First-principles data

Calculations on CuAlTi2O6 (R3) (+2.4% biaxial strain in the (0001) plane) with r2SCAN+D3(BJ) yield a lowest optical phonon frequency at Γ (imaginary shown as negative) of 82.10 cm^-1.